{"formula": "dissociation of aqueous [AuCl(H2O)] into H⁺ and [AuCl(OH)]⁻", "xc": "PBE0-D3(BJ)/SMD//B3LYP-D4 with no outer waters and a literature proton hydration energy", "remark": "the same calculation in ωB97M-V/SMD missed its lab check; the method's mean absolute error on like measurements is 4.1 log units", "dissociation constant (pKa, 25 °C)": 7.1}
{"formula": "bare Mo(110)", "case": "reaction Mo(NMe2)4 → Mo(NMe2)3* + NMe2* (Mo(NMe2)4 = tetrakis(dimethylamido)molybdenum) at a full inhibitor layer of acetic acid (bound by AcOH → C2H3O* + O* + ½ H2; 3.9 per nm²), less one molecule per cell,, 1.54 nm² cell", "xc": "optB88-vdW//r2SCAN+rVV10", "remark": "not checked against measurements", "TS energy relative to separated reactants [eV]": -1.35, "transition-state energy difference between the inhibited and uninhibited surfaces (inhibited − uninhibited, each at its best site) [eV]": 2.49, "reaction energy before product desorption, relative to the separated reactants [eV]": -1.95}
{"formula": "clean RuAl(110)", "case": "surface Ru atom (bonded to H, 6 Al and 4 Ru; level with the adsorbate-free surface's top heavy atom; one of 2 alike) beside reacted SiH2Cl2 (split into ClSi (on Ru), 2 × H (on Ru) and Cl (on Al and Ru)), coverage 1.00 per nm²", "xc": "PBEsol ΔSCF on r2SCAN+rVV10 geometries", "remark": "its lab check passed, but had no case like this; its calibration, in a metal, may not carry over; other products may be lower", "Ru 3d5/2 core-electron binding energy (CEBE) from EF on a scale anchored to one measured line [eV]": 278.63}
{"formula": "second transition state in the aqueous oxidation of the Si-Si bond of SiHF2-SiH3 (a cluster model of silicon) by peracetic acid", "case": "3 further explicit waters, etchant at 1 mol/L, multistep oxidation; at this point: 2 Si-O bonds form, Si-Si breaks and O-O breaks", "xc": "ωB97M-V/SMD//B3LYP-D4", "bond order (Wiberg) of the Si–Si linkage to the departing fragment": 0.70, "q_IAO(central Si) [e]": 1.43, "partial charge on the leaving silicon from intrinsic atomic orbital analysis [e]": 0.34, "Wiberg bond index (WBI) for the incipient Si–O bond": 0.06}
{"formula": "gas-phase reaction SnMe3(CF3) → SnMe2(CF3) + Me", "xc": "a collision-limit estimate on CCSD(T)//PBE0-D3(BJ)", "remark": "not checked against measurements", "log10 of an upper bound on the high-pressure rate constant in s⁻¹ at 200 °C": -14.0, "log10 of an upper bound on the high-pressure rate constant in s⁻¹ at 300 °C": -8.3, "log10 of an upper bound on the high-pressure rate constant in s⁻¹ at 400 °C": -4.2}
{"formula": "the (401)[010] symmetric tilt grain boundary in rutile TiO2", "xc": "DFT (PBEsol)", "remark": "from thin grains and few k-points, so it can be tenths of an eV off; the two grains' band edges are offset, which narrows the gap; may depend on the cell's size; a lower structure may exist; the boundary is a wide layer", "highest occupied level relative to the bulk VBM [eV]": -0.21, "lowest unoccupied level relative to the bulk CBM [eV]": 0.12}
{"formula": "a single Al adatom on θ-TaN(0001), with a full layer of NH in the places of the next N", "case": "unreacted with the surface", "xc": "r2SCAN+rVV10", "remark": "this method missed its lab check; the program warned about an electronic state; the slab's magnetism may be an artefact; an idealized termination", "adatom binding energy Eb, free-atom reference (positive = bound) [eV]": 4.00}
{"formula": "Cu2O(100) with 5.6 bridging OH per nm² (a model of copper's native oxide)", "case": "reaction butanal → C4H7O* + H* (as an enolate), 1.43 nm² cell", "xc": "HSE06-D3(BJ)//r2SCAN+rVV10", "remark": "r2SCAN+rVV10 missed its lab check on barriers; a lower path may exist", "Ea from the adsorbed state [eV]": 1.70, "TS energy relative to separated reactants [eV]": 0.95}
{"formula": "Al3 V1", "sg": "I4/mmm", "case": "Al–V vacancy pair, D022 structure", "xc": "DFT (r2SCAN)", "remark": "not checked against measurements; a lower path may exist; uses lower magnetic states in which it wasn't relaxed", "saddle-point volume minus initial-state volume for a basal-plane jump [Å3]": 3.4, "ν* (Vineyard), ⊥ c [THz]": 84, "modulus of the saddle-point imaginary phonon frequency for migration perpendicular to the c axis [THz]": 3.2}
{"formula": "zinc-blende GaP", "sg": "F-43m", "case": "S(P), charge +1, no free-carrier scattering, 1e20 defects/cm³", "xc": "r2SCAN + T-matrix and Boltzmann transport", "remark": "this method missed its lab check on dopants that give free carriers; the defect's scattering is probably a little low", "κL reduction at room temperature [%]": 22, "additional thermal resistivity at room temperature [m K/kW]": 2.7}
{"formula": "α-cristobalite SiO2(101) surface with 4.9 single silanol groups per nm²", "case": "band of the O-H stretch of weakly hydrogen-bonded OH bonded to Si (3 modes per cell) at the reacting site after the step O-H* + SiMe3Cl → O-SiMe2Cl* + CH4, 1.6 nm² cell", "xc": "r2SCAN+rVV10", "remark": "not checked against measurements; the product may have lower forms", "surface-normal component of the infrared intensity per cell [km/mol]": 200}
{"formula": "clean AlN(10-10)", "case": "etch step *AlCl2 + Cl2(g) → *AlCl2-Cl + Cl (on 1 Al and 1 N) (Cl2 splitting its Cl-Cl bond; once the site has reacted with 2 Cl2), 0.93 nm² cell", "xc": "r2SCAN+rVV10", "remark": "other bonds change too; the product is barely a minimum; the product isn't quite the equation's", "ΔZPE of reaction (separated reactants → product) [eV]": 0.02}
{"formula": "gaseous SO2", "case": "name: sulfur dioxide", "xc": "ωB97M-V//ωB97X-D3(BJ)", "vertical IP [eV]": 12.56, "adiabatic EA [eV]": 1.16}
{"formula": "Os", "sg": "P63/mmc", "case": "free-standing (11-20) nanofilm (thickness 1.1 nm), 8 atomic layers", "xc": "PBEsol on rescaled r2SCAN geometries", "remark": "this method missed its lab check on elements' work functions; the relaxation wasn't fully converged", "work function Φ [eV]": 4.86}
{"formula": "amorphous MoO3 with 4.1 OH per nm² (a model of molybdenum's native oxide)", "case": "reaction Mo(CO)6 → Mo(CO)5* + CO, 1.46 nm² cell, gas at 10 Pa", "xc": "transition-state theory on rev-vdW-DF2//r2SCAN+rVV10", "remark": "this method missed its lab check on sticking probabilities; from a constrained structure, not a true saddle; one patch of a glass that a learned potential made; with estimated vibrations", "Arrhenius activation energy for reaction from the adsorbed state (250 °C) [eV]": 1.40, "log10[k(250 °C)/s⁻¹] for the adsorbed precursor state reacting": -0.7, "log10 of the reactive sticking probability at 250 °C": -12.9}
{"formula": "OH- and H-passivated Si(100)-2×1 (one of each per dimer, OH lining one side of the row and H the other)", "case": "surface Si atom (bonded to H and 2 Si, and to C of the adsorbate; 1.4 Å below the adsorbate-free surface's top heavy atom) beside reacted hexafluoroacetylacetone (enol) (inserted into a surface Si-Si bond), coverage 0.85 per nm²", "xc": "r2SCAN ΔSCF on r2SCAN+rVV10 geometries", "remark": "its lab check passed, but had no case like this; other products may be lower", "silicon 2p3/2 ionisation energy referred to the adsorbate-free surface's vacuum level after calibration against a single measured line [eV]": 104.28, "Si 2p3/2 BE shift from the substrate signal [eV]": 0.71, "Si 2p3/2 CLS in the initial-state approximation, relative to the substrate peak [eV]": 0.27, "ΔBE_final(Si 2p3/2) vs. substrate peak [eV]": 0.44}
{"formula": "gaseous NbI5", "case": "name: niobium pentaiodide", "xc": "binary-encounter-Bethe (BEB) theory on Hartree-Fock orbitals with an ωB97M-V threshold", "remark": "not checked against measurements; its ionization threshold is unsure; Hartree-Fock's electronic state may differ from DFT's", "total ionization cross section at an incident electron energy of 70 eV [Å²]": 29.2, "total ionization cross section at an incident electron energy of 100 eV [Å²]": 26.7, "total ionization cross section at an incident electron energy of 200 eV [Å²]": 19.5, "total ionization cross section at an incident electron energy of 500 eV [Å²]": 10.7, "total ionization cross section at an incident electron energy of 1000 eV [Å²]": 6.33}
{"formula": "Hf1 O4 Zr1", "sg": "Pc", "case": "La(Hf), polar orthorhombic phase, Hf and Zr in alternate (001) planes, charge 0, spin 1/2, about C1 symmetry, nucleus: Zr with 7 O at 2.05 to 2.23 Å, 3.18 Å from the atom with the most spin", "xc": "PBEsol on HSE06 geometries", "remark": "a lower, rearranged state exists; the defect's images may have set the spin's place; the isotropic part is numerically unsure by about 3 MHz; the isotropic part lacks core polarization", "⁹¹Zr isotropic hyperfine coupling constant [MHz]": 4.51}
{"formula": "β-Si3N4", "sg": "P63/m", "case": "Hf on Si's site next to O on N's site, charge -3, C1 but nearly Cs symmetry, atom: the defect's O, with 1 Si and 1 Hf as neighbours", "xc": "RPBE at r2SCAN's lattice", "Einstein frequency along the stiffest axis (all other atoms fixed) [cm^-1]": 703}
{"formula": "coincidence interface of Si-terminated CoSi2(111) with Ru(0001)", "case": "matched at 7:13 surface cells, rotated by 5.2°, Ru strained by 2% and 2%", "xc": "r2SCAN+rVV10", "remark": "not checked against measurements; an idealized interface", "cleavage energy within the CoSi2, with the interfacial CoSi2 layer remaining attached [J/m^2]": 3.64}
{"formula": "Pt2 Te3", "sg": "R-3m", "case": "r2SCAN structure", "xc": "r2SCAN + Boltzmann transport with a constant mean free path", "remark": "this method missed its lab check; without dispersion, so weakly bound layers or chains may lie too far apart; so anisotropic that a polycrystal's value can lie far from the mean", "low-field ordinary Hall constant at 295 K for a field applied along the a direction (positive if hole-like) [×10⁻¹⁰ m³/C]": 5.80, "ordinary part of the weak-field Hall coefficient at 295 K for H//c (RH < 0 if electron-like) [×10⁻¹⁰ m³/C]": 7.39, "low-field ordinary Hall constant at 295 K, averaged over field directions (positive if hole-like) [×10⁻¹⁰ m³/C]": 6.33}
{"formula": "glassy InGaZnO4", "case": "O atom (neighbours Ga at 1.83 Å (which has 4 O), Zn at 1.87 Å (4 O), In at 2.18 Å (6 O)), defect-free, quenched sample 2, 1 eV broadening, energy scale calibrated to ZnO's measured peak", "xc": "r2SCAN with a full core hole", "remark": "such values missed their lab check; a learned potential made the glass", "rising-edge energy at 0.25 Mb in the O K-edge absorption spectrum [eV]": 532.08, "centroid energy of the O K-edge absorption spectrum between 528 and 548 eV [eV]": 538.88, "1st peak energy in O K-XANES (of 4 peaks) [eV]": 534.9, "O K-edge NEXAFS peak energy (2nd peak out of 4) [eV]": 537.8, "energy of the 3rd of 4 peaks in the O K-edge XAS spectrum [eV]": 543.0, "energy of the 4th of 4 peaks in the oxygen K-edge X-ray absorption spectrum [eV]": 547.1}
{"formula": "4H-SiC", "case": "O(C), 4H polytype, hexagonal (h) C site, neutral, O relaxed off the site, 1e20 defects/cm³, 300 K, relaxation-time approximation", "xc": "HSE06 (partly with r2SCAN force constants) + T-matrix and Boltzmann transport", "remark": "the same calculation in r2SCAN missed its lab check; from a small supercell, whose images affect the defect strongly", "phonon frequency f_50 at 50% of the accumulated κph [THz]": 2.6, "phonon mean free path ℓ at which the normalised accumulated κ is 50% [nm]": 1200}
{"formula": "solid Dy(iPr-guan)3", "case": "molecular crystal, space group P-1, 2 formula units per primitive cell", "xc": "PBE0-D4//rev-vdW-DF2", "remark": "the same calculation in rev-vdW-DF2 missed its lab check on differences between like compounds", "electronic sublimation energy (no vibrational corrections) [kJ mol⁻¹]": 119.8, "Δ_subH at 298 K [kJ mol⁻¹]": 116.5, "D4 dispersion contribution to the static sublimation energy [kJ mol⁻¹]": 154.1}